DFT results

Calculations on tetragonal Nb2Fe5SiB2 (space group P4/mbm, tetragonal) with DFT-r2SCAN yield a minimum Fe–B interatomic distance of 2.05 Å, a minimum Fe–Si interatomic distance of 2.40 Å and a minimum Nb–B interatomic distance of 2.45 Å.
Calculations on Zr2CrFe3 (space group P63/mmc) with DFT-r2SCAN yield a NN Fe–Fe separation of 2.47 Å, a minimum Cr–Fe interatomic distance of 2.54 Å and a minimum Zr–Cr interatomic distance of 2.94 Å.
Calculations on rhombohedral Sr2Cu15Zn2 (space group R-3m, rhombohedral) with DFT-r2SCAN yield a NN Cu–Cu separation of 2.47 Å, a NN Zn–Zn separation of 2.49 Å and a minimum Sr–Cu interatomic distance of 3.10 Å.
With DFT-r2SCAN, we obtain for Rh2MoGa (space group P4/mmm) a minimum Rh–Ga interatomic distance of 2.59 Å and a minimum Rh–Mo interatomic distance of 2.73 Å.
Calculations on orthorhombic Sc2Nb3Si3 (space group Amm2, orthorhombic) with DFT-r2SCAN yield a minimum Nb–Si interatomic distance of 2.65 Å, a minimum Sc–Si interatomic distance of 2.66 Å and a NN Nb–Nb separation of 2.67 Å.
With DFT-r2SCAN, we obtain for tetragonal Sc2ZrAlC (space group P4/mmm, tetragonal) a minimum Sc–C interatomic distance of 2.24 Å, a minimum Zr–C interatomic distance of 2.28 Å and a minimum Zr–Al interatomic distance of 3.16 Å.
Calculations on monoclinic KEu2TaO6 (space group C2/m, monoclinic) with DFT-r2SCAN yield a minimum Ta–O interatomic distance of 1.84 Å, a minimum Eu–O interatomic distance of 2.28 Å and a minimum K–O interatomic distance of 2.58 Å.
Calculations on K3NpCl6 (space group P21/c) with r2SCAN+U yield a minimum Np–Cl interatomic distance of 2.75 Å and a minimum K–Cl interatomic distance of 3.05 Å.